{"formula": "unsupported 6-cation-layer (100) slab cleaved from ferroelectric o-ZrO2 (Pca21)", "case": "polar axis: c, adsorbed HCl: 2 per face, cell area: 26 Å²", "xc": "one-shot HSE06 on r2SCAN+rVV10 orbitals and geometries", "remark": "not checked against measurements; sensitive to the arrangement of H; the k-mesh can miss a band edge", "electron affinity (from the bulk band edge, mean of both faces) [eV]": 3.97}
{"formula": "freestanding HfO2 membrane with (010) faces and 4 cation layers, derived from the antipolar orthorhombic Pbca polymorph", "case": "orientation given in the axes of a 10.0 × 5.2 × 5.0 Å cell, both faces clean", "xc": "r2SCAN+rVV10", "remark": "not checked against measurements; it may have no barrier to the lower form; only metastable; the k-mesh can miss a band edge", "electron affinity (from the bulk band edge, mean of both faces) [eV]": 4.30}
{"formula": "unsupported 8-cation-layer (011) slab cleaved from ferroelectric o-Hf0.5Zr0.5O2 (Pca21)", "case": "P along c, Hf and Zr ordered on alternate planes, F⁻ adsorption on the positive side and F-for-O substitution on the negative side, 1 of each per 37 Å²", "xc": "r2SCAN+rVV10", "remark": "not checked against measurements; the k-mesh can miss a band edge", "electron affinity (from the bulk band edge, polarization's positive face) [eV]": 4.05, "electron affinity (from the bulk band edge, polarization's negative face) [eV]": 2.01}
{"formula": "self-standing TiO2(001) film of 6 cationic layers derived from the bulk brookite structure", "case": "orientation given in the axes of a 9.2 × 5.4 × 5.1 Å cell, both faces clean", "xc": "one-shot HSE06 on r2SCAN+rVV10 orbitals and geometries", "remark": "not checked against measurements; one-shot gaps come out too wide in this compound; the k-mesh can miss a band edge", "electron affinity (mean of both faces) [eV]": 3.89, "calculated band gap (counting any surface states) [eV]": 4.34}
{"formula": "(100)-oriented freestanding β-Ga2O3 (C2/m) film 6 cation layers thick", "case": "planes indexed in a 12.2 × 3.0 × 5.8 Å lattice, (2×1) surface mesh, loading of 4 H2O/35 Å² on each face", "xc": "r2SCAN+rVV10", "remark": "not checked against measurements; some molecules are loosely bound and turn easily; sensitive to the arrangement of H; the k-mesh can miss a band edge", "electron affinity (from the bulk band edge, mean of both faces) [eV]": 3.77}